First-principles data

Task: estimate the DD-PBE0 result for oxygen vacancy in amorphous Sn–Zn–O (Sn:Zn = 1:1) (24 sampled sites that can trap electrons, Fermi level at the conduction band minimum) (remark: a learned potential made the glass; not checked against measurements).
Answer: share of sites whose stable charge is 0 83 % and share of sites whose stable charge is +2 17 %

Task: estimate the HISS result for V_O in a-In-Ga-Zn-O (In:Ga:Zn = 2:1:2) (27 sampled sites that can trap electrons, Fermi level at the conduction band minimum) (remark: a learned potential made the glass; not checked against measurements).
Answer: share of sites whose stable charge is 0 33 %